Calculated properties

compound & symmetry & case & method & result \\
\hline
C54 titanium disilicide(001) slab & Fddd, orthorhombic & 12.8 Å thin film & PBEsol & average distance from each atom to its closest neighbor 2.508 Å; extent of the slab's atomic coordinates along the surface normal 10.65 Å; shortest interatomic contact 2.488 Å \\
Ga$_2$In$_3$P$_4$As(11-20) slab & R3m, rhombohedral & 4.1 Å thin film & PBE & average distance from each atom to its closest neighbor 2.414 Å; extent of the slab's atomic coordinates along the surface normal 2.932 Å; shortest interatomic contact 2.311 Å \\
C40 NbSi2 & P6222 & (0001) surface, 4.4 Å film & PBEsol & average distance from each atom to its closest neighbor 2.562 Å; extent of the slab's atomic coordinates along the surface normal 2.296 Å; shortest interatomic contact 2.562 Å \\
tantalum vanadium carbide (TaVC) & P3m1, trigonal & (11-20) facet, 4.5 Å thin film & PBEsol & average distance from each atom to its closest neighbor 2.009 Å; extent of the slab's atomic coordinates along the surface normal 2.990 Å; shortest interatomic contact 1.947 Å \\
cinnabar-type CdTe & P3221 & (10-10) surface, 5.3 Å film & PBE & average distance from each atom to its closest neighbor 2.841 Å; extent of the slab's atomic coordinates along the surface normal 3.529 Å; shortest interatomic contact 2.835 Å \\
Sn2CuO3 & P4/nmm & sheet, 1 layer & rev-vdW-DF2 & average distance from each atom to its closest neighbor 2.150 Å; vertical distance between the top and bottom atoms 11.31 Å; a 3.824 Å \\
iridium tungsten oxide (IrWO$_5$) & Amm2, orthorhombic & (010) facet, 3.9 Å thin film & PBEsol & average distance from each atom to its closest neighbor 1.867 Å; extent of the slab's atomic coordinates along the surface normal 3.328 Å; shortest interatomic contact 1.809 Å \\
B1 niobium carbide(001) slab & - & 4.5 Å thin film & PBE & average distance from each atom to its closest neighbor 2.135 Å; extent of the slab's atomic coordinates along the surface normal 2.245 Å; shortest interatomic contact 2.135 Å \\